Simulation summary

Within MACE-MPA-0 (machine-learned potential), a neutral Mg-on-Cu antisite in MgIrCu2 in P4/mmm (32-atom cell, from the pure elements) is found to have an E_f of -0.24 eV.
Within HSE06, neutral Mn_As in CaMn2NAs in Cmcm, no. 63 (30 atoms per supercell, pure elements as reference) (remark: doubtful: it includes the strain energy of another functional's geometry) is found to have an E_f of 5.03 eV.
A neutral N interstitial in Mg2MnAu9 in P4/mmm (24-atom cell, from the pure elements) was studied in PET-OMat-S (machine-learned potential), where its E_f equals 2.44 eV.
A neutral Zn vacancy (4-fold site) in BaZn3Ga in I4mm (25-atom cell, from the pure elements) was studied in LDA (remark: doubtful: it includes the strain energy of another functional's geometry), where its E_f equals 0.65 eV.
Neutral Co_Ir (next to 8 Ir and 5 Si) in Ir3CoSi2 in Pmc21, no. 26 (24 atoms per supercell, pure elements as reference) was studied in MACE-MPA-0 (machine-learned potential), where its E_f equals -0.02 eV.
Within MACE-MPA-0 (machine-learned potential), a neutral Cu interstitial in Ge3P4 in P-43m (28-atom cell, Ge-rich) is found to have an E_f of -0.84 eV.
Within SG4, neutral V_Ta (site 4 of 4) in Ta15Ru in Pm-3m, no. 221 (32-site supercell, μ_Ru at the Ru-rich limit) (remark: doubtful: it includes the strain energy of another functional's geometry) is found to have an E_f of 3.46 eV.
Within HSE06, neutral Ga_Ag in Sc2AgGa in Fm-3m, no. 225 (32 atoms per supercell, pure elements as reference) (remark: doubtful: it includes the strain energy of another functional's geometry) is found to have an E_f of -0.44 eV.
Within HSE06, neutral Mn_i in K2H2MnOF5 in P21/m, no. 11 (44 atoms per supercell, pure elements as reference) (remark: not the ground state; doubtful: it includes the strain energy of another functional's geometry) is found to have an E_f of -0.72 eV.
Neutral V_Fe (next to 6 Fe and 2 Ti) in TiFe7 in Im-3m, no. 229 (32-site supercell, μ_Ti at the Ti-rich limit) was studied in GGA-PBEsol (remark: doubtful), where its E_f equals 1.95 eV.
Within GGA-PBEsol, neutral Hf_Zn in HfNi2ZnAl4 in I4/mmm, no. 139 (32 atoms per supercell, pure elements as reference) is found to have an E_f of 0.41 eV.
Within r2SCAN+SOC, a neutral P vacancy (5-fold site) in Sr2Cu4GeP3 in P-4m2 (40-atom cell, from the pure elements) (remark: doubtful: it includes the strain energy of another functional's geometry) is found to have an E_f of 2.73 eV.
Neutral Pd_Te in Pd7Te in Fm-3m, no. 225 (32-site supercell, μ_Te at the Te-rich limit) was studied in optB86b-vdW (remark: doubtful: it includes the strain energy of another functional's geometry), where its E_f equals 0.80 eV.
Within GGA-PBEsol, neutral V_Cr (3-fold site) in Cr5B2Ge in I4/mcm, no. 140 (32 atoms per supercell, pure elements as reference) is found to have an E_f of 1.53 eV.
Within optB88-vdW, a neutral Nb vacancy (next to 4 C and 2 N) in ZrNbCN in Pmm2 (32-atom cell, from the pure elements) (remark: doubtful: it includes the strain energy of another functional's geometry) is found to have an E_f of 4.06 eV.
Within GGA-PBEsol, neutral S_i in strontium disulfide in C2/c, no. 15 (24-site supercell, μ_Sr at the Sr-rich limit) is found to have an E_f of 3.22 eV.
Neutral H_i in TiPd4Au3 in I4/mmm, no. 139 (32 atoms per supercell, pure elements as reference) was studied in HSE06 (remark: doubtful: it includes the strain energy of another functional's geometry), where its E_f equals 0.23 eV.
Within r²SCAN, neutral V_O (next to 1 Ti) in K2TiFeO6 in P4mm, no. 99 (40 atoms per supercell, pure elements as reference) (remark: doubtful) is found to have an E_f of 0.85 eV.
Within HSE06, neutral V_Ba (8-fold site) in ordered Ba1.5Ca0.5Mg in P4/mmm, no. 123 (24 atoms per supercell, pure elements as reference) (remark: doubtful: it includes the strain energy of another functional's geometry) is found to have an E_f of 1.65 eV.
Neutral V_Si (site 2 of 11) in Ge3Si11 in Cm, no. 8 (28-site supercell, μ_Si at the Si-rich limit) was studied in GGA-PBEsol, where its E_f equals 3.42 eV.
A neutral O vacancy (site 8 of 8) in MgZn7O8 in Cm (32-atom cell, from the pure elements) was studied in LDA (remark: doubtful: it includes the strain energy of another functional's geometry), where its E_f equals 4.98 eV.
Neutral Ni_Se in a sheet of Ni5SiSe2 (32 atoms per supercell, pure elements as reference) was studied in GGA-PBEsol, where its E_f equals 3.22 eV.
Within GGA-PBEsol, neutral V_Ru in glaserite-type Rb1.5Na0.5RuO4 (42 atoms per supercell, pure elements as reference) is found to have an E_f of 9.91 eV.
Within r2SCAN+D3(BJ), a neutral Te vacancy (next to 3 Zr) in Hf4ZrS8Te2 in P3m1 (45-atom cell, from the pure elements) is found to have an E_f of 2.41 eV.
Within HSE06, neutral V_Sb (8-fold site) in Rb6AlSb3 in P21/m, no. 11 (40 atoms per supercell, pure elements as reference) (remark: doubtful: it includes the strain energy of another functional's geometry) is found to have an E_f of 2.67 eV.
Within revTPSS, neutral V_Zr in Ba2ZrPdO6 in Fm-3m, no. 225 (40 atoms per supercell, pure elements as reference) (remark: doubtful: it includes the strain energy of another functional's geometry) is found to have an E_f of 13.92 eV.
Within HSE06, a neutral Ba vacancy in Ba2MgAl7 in P-4m2 (30-atom cell, from the pure elements) (remark: doubtful: it includes the strain energy of another functional's geometry) is found to have an E_f of 3.48 eV.
Neutral V_In in ordered In0.25Ga0.75Se in Pmm2, no. 25 (32 atoms per supercell, pure elements as reference) was studied in PET-OMAD-S (machine-learned potential) (remark: doubtful: it includes the strain energy of another functional's geometry), where its E_f equals 1.88 eV.
Neutral Tl_Ta in Fr2TlTaO4 in Imm2, no. 44 (32 atoms per supercell, pure elements as reference) was studied in r2SCAN+D3(BJ)-ATM, where its E_f equals 11.93 eV.
Within HSE06, neutral Zn_Y in Y2AuZn7 in P-4m2, no. 115 (30 atoms per supercell, pure elements as reference) (remark: doubtful: it includes the strain energy of another functional's geometry) is found to have an E_f of 2.82 eV.
Neutral Li_i in TiSn3S6Se2 in R-3m, no. 166 (24 atoms per supercell, pure elements as reference) was studied in LAK, where its E_f equals -2.25 eV.
Neutral V_O (next to 1 Sb) in USb2O6 in C2/m, no. 12 (36 atoms per supercell, pure elements as reference) was studied in HSE06+D3(BJ) (remark: doubtful: it includes the strain energy of another functional's geometry), where its E_f equals 3.97 eV.